SiH4 adsorbed on fluorinated monoclinic HfO2(-111), with 18.3 F per nm² (coverage 0.76 per nm², intact) was studied in r2SCAN+rVV10 in VASP (remark: not checked against measurements; the surface is metastable, as it has a lower form), where its adsorption energy (negative if bound) equals -0.33 eV.

Within optB88-vdW//rev-vdW-DF2, HCl(ads) on (Al,Ni)-terminated NiAl(110) with O preadsorbed at 8.5 nm⁻² (0.94 nm² of surface per periodic cell) (remark: the same calculation in rev-vdW-DF2 missed its lab check on clean surfaces) is found to have an adsorption energy (negative if bound) of -0.33 eV and a change in adsorption energy from the clean surface (positive if weaker) of -0.06 eV.

H2S adsorbed on Ge(111), with one H on each top Ge atom (coverage 0.80 per nm², intact) was studied in HSE06-D3//r2SCAN+rVV10 (remark: not checked against measurements), where its adsorption energy (negative if bound) equals -0.19 eV.

Within RPBE-D3//r2SCAN+rVV10, HNMe2 adsorbed on α-quartz SiO2(0001) with 9.7 geminal silanols per nm² (molecular adsorption, coverage 0.70 nm⁻²) (remark: the same calculation in r2SCAN+rVV10 missed its lab check) is found to have an adsorption energy (negative if bound) of -0.72 eV.

Ru(CO)5 adsorbed on Al-terminated RuAl(100) was studied in optB88-vdW//rev-vdW-DF2 (remark: the same calculation in rev-vdW-DF2 missed its lab check), where its adsorption energy (negative if bound) equals -2.15 eV and its formation energy (against Ru(s), CH4(g), H2O(g) and H2(g)) equals 7.68 eV.

SiCl$_4$ on clean Si$_{0.5}$Ge$_{0.5}$(100), p(2×2) reconstruction with asymmetric (buckled) dimers (molecular adsorption, coverage 0.82 nm⁻²) was studied in rev-vdW-DF2//r2SCAN+rVV10 (remark: the same calculation in r2SCAN+rVV10 missed its lab check; one random arrangement of the alloy; at best metastable, as a reacted form is lower in r2SCAN+rVV10), where its adsorption energy (negative if bound) equals -0.43 eV.

CH4 adsorbed on Mo(321) was studied in rev-vdW-DF2 (remark: this method missed its lab check), where its adsorption energy (negative if bound) equals -0.23 eV.

H$_2$S/Pt(111), clean surface (molecular adsorption, coverage 0.94 nm⁻²) was studied in vdW-DF2 (remark: the same calculation in r2SCAN+rVV10 missed its lab check), where its adsorption energy (negative if bound) equals -0.70 eV.

Within vdW-DF2, Si$_2$Cl$_6$/Ta(110), clean surface (molecular adsorption, coverage 0.81 nm⁻²) (remark: the same calculation in r2SCAN+rVV10 missed its lab check; at best metastable, as a reacted form is lower in r2SCAN+rVV10) is found to have an adsorption energy (negative if bound) of -0.41 eV.

Si$_2$Cl$_6$ adsorbate on a clean TiO$_2$(101) substrate (anatase phase) (molecular adsorption, coverage 0.86 nm⁻²) was studied in RPBE-D3//r2SCAN+rVV10 (remark: not checked against measurements; at best metastable, as a reacted form is lower in r2SCAN+rVV10), where its adsorption energy (negative if bound) equals -0.66 eV.

atomic Cl adsorbed on bare Co(0001) (coverage 1.19 per nm²) was studied in r2SCAN+rVV10 (remark: this method missed its lab check), where its adsorption energy (negative if bound) equals -4.00 eV and its adsorption energy (against half a free Cl2 molecule) equals -2.69 eV.

Within r2SCAN+rVV10, (2,4-dimethylpentadienyl)(ethylcyclopentadienyl)ruthenium adsorbed on Ru(0001), with a full layer of H in fcc hollows (molecular adsorption, coverage 0.99 nm⁻²) (remark: not checked against measurements) is found to have an adsorption energy (negative if bound) of -0.98 eV.

Within RPA@PBEsol//r2SCAN+rVV10, H2O adsorbed on bare Si(100), with buckled dimers (p(2×2)) (coverage 0.85 per nm², intact) (remark: the same calculation in CCSD(T)-corrected RPA+rSE missed its lab check) is found to have an adsorption energy (negative if bound) of -0.71 eV.

CoCp2 adsorbed on Co/Si-terminated CoSi(100) precovered with 20.5 Co per nm² (1.56 nm² of surface per periodic cell) was studied in rev-vdW-DF2 (remark: this method missed its lab check on clean surfaces; it may split as it lands), where its adsorption energy (negative if bound) equals -1.78 eV and its change in adsorption energy from the clean surface (positive if weaker) equals -0.35 eV.

Within rev-vdW-DF2, GeH4 adsorbed on bare TiN(100) (coverage 0.86 per nm², intact) (remark: the same calculation in r2SCAN+rVV10 missed its lab check; the program warned about an electronic state) is found to have an adsorption energy (negative if bound) of -0.36 eV.

Within ωB97M-V//r2SCAN+rVV10, acetic acid adsorbed on bare α-MoO3(010) (molecular adsorption, coverage 0.77 nm⁻²) is found to have an adsorption energy (negative if bound) of -0.52 eV.

Within ωB97M-V//r2SCAN+rVV10, HF on hydroxyl-covered monoclinic ZrO$_2$ ($\bar{1}$11) with μ1-OH, bridging OH and H$_2$O densities of 2.3, 2.3 and 2.3 nm⁻², respectively (molecular adsorption, coverage 0.75 nm⁻²) (remark: not checked against measurements; at best metastable, as a reacted form is lower in r2SCAN+rVV10) is found to have an adsorption energy (negative if bound) of -0.73 eV.

ZrCl$_4$/W(110), clean surface (molecular adsorption, coverage 0.88 nm⁻²) was studied in RPA@PBEsol//r2SCAN+rVV10 (remark: not checked against measurements; the RPA's k-mesh may be too coarse; partly dissociated, with a bond stretched by over 18%), where its adsorption energy (negative if bound) equals -3.05 eV.

Within rev-vdW-DF2//r2SCAN+rVV10, CF2 adsorbed on hydroxylated wurtzite ZnO(0001), with 5.6 bridging OH per nm² (coverage 0.92 per nm², intact) (remark: not checked against measurements; the slab has an unscreened polarization field; at best metastable, as a reacted form is lower in r2SCAN+rVV10; a bond of the surface opens) is found to have an adsorption energy (negative if bound) of -2.10 eV.

SiH3Me adsorbed on hydroxylated α-Al2O3(0001), with 15.3 bridging OH per nm² (coverage 0.73 per nm², intact) was studied in r2SCAN+rVV10 (remark: not checked against measurements), where its adsorption energy (negative if bound) equals -0.37 eV.

atomic Cl adsorbed on fluorinated bixbyite In2O3(111), with 10.1 F per nm² (0.56/nm² coverage) was studied in r2SCAN+rVV10 (remark: not checked against measurements; distant slab atoms move, so it may depend on the cell's size; one of several forms of this termination), where its adsorption energy (negative if bound) equals -0.90 eV and its adsorption energy (against half a free Cl2 molecule) equals 0.41 eV.

Within r2SCAN+rVV10, AlBr$_3$/Cu(111), clean surface (molecular adsorption, coverage 1.14 nm⁻²) (remark: this method missed its lab check; counts from the monomer, though the vapour can be largely dimers) is found to have an adsorption energy (negative if bound) of -2.00 eV.

Hf(NMe2)4 adsorbed on a free monolayer of h-BN (molecular adsorption, coverage 0.74 nm⁻²) was studied in HSE06-D3//r2SCAN+rVV10 (remark: not checked against measurements), where its adsorption energy (negative if bound) equals -0.71 eV.

SiH$_4$ on GaAs(110) where each outermost Ga holds one OH and each outermost As holds one H (molecular adsorption, coverage 0.74 nm⁻²) was studied in HSE06-D3//r2SCAN+rVV10 (remark: not checked against measurements; the surface is metastable, as it has a lower form), where its adsorption energy (negative if bound) equals -0.28 eV.

adsorbed HCHO on Si-terminated Mo$_5$Si$_3$(110) was studied in optB88-vdW//rev-vdW-DF2 (remark: the same calculation in rev-vdW-DF2 missed its lab check), where its adsorption energy (negative if bound) equals -1.93 eV and its formation energy (against CH4(g), H2O(g) and H2(g)) equals 0.34 eV.

atomic Cl adsorbed on fluorinated MgO(111), with 13.1 bridging F per nm² (coverage 1.09 per nm²) was studied in RPBE-D3//r2SCAN+rVV10 (remark: not checked against measurements), where its adsorption energy (negative if bound) equals -0.16 eV and its adsorption energy (against half a free Cl2 molecule) equals 1.13 eV.

O$_3$ on O-precovered Rh(111) (9.9 O/nm²) (1.01 nm² of surface per periodic cell) was studied in rev-vdW-DF2 (remark: this method missed its lab check on clean surfaces; the layer rearranges into a higher form than its reference, and a lower one may exist; it may split as it lands; the search may have missed a lower arrangement of the layer), where its adsorption energy (negative if bound) equals -1.19 eV.

Within optB88-vdW//rev-vdW-DF2, AlHBr2 adsorbed on Al/Sc-terminated Al3Sc(111) (remark: the same calculation in rev-vdW-DF2 missed its lab check; some starts fell apart, so it may be short-lived) is found to have an adsorption energy (negative if bound) of -1.93 eV and a formation energy (against Al(s), HBr(g) and H2(g)) of -3.81 eV.

Within rev-vdW-DF2//r2SCAN+rVV10, SiH2(NHtBu)2 adsorbed on amorphous InGaZnO4 with 6.9 OH per nm² (coverage 0.43 per nm², intact) (remark: not checked against measurements; one small patch, and a learned potential made the glass; the surface is metastable, as it has a lower form; a bond of the surface opens) is found to have an adsorption energy (negative if bound) of -1.44 eV.

Within r2SCAN+rVV10, HCOOH adsorbed on bare bixbyite Y2O3(111) (coverage 0.52 per nm², intact) (remark: at best metastable, as a reacted form is lower in r2SCAN+rVV10) is found to have an adsorption energy (negative if bound) of -1.64 eV.

C$_2$H$_2$ precursor or reactant on an unpassivated cubic TaN (100) surface, distorted (molecular adsorption, coverage 0.65 nm⁻²) was studied in r2SCAN+rVV10 (remark: this method missed its lab check; the thin slab distorts; the surface is metastable, as it has a lower form; a bond of the surface opens), where its adsorption energy (negative if bound) equals -2.65 eV.

EtI adsorbed on amorphous Si2N2O with 1.7 NH2, 3.4 OH and 3.4 NH per nm² (molecular adsorption, coverage 0.85 nm⁻²) was studied in ωB97M-V//r2SCAN+rVV10 (remark: not checked against measurements; one small patch, and a learned potential made the glass; the surface is metastable, as it has a lower form), where its adsorption energy (negative if bound) equals -0.56 eV.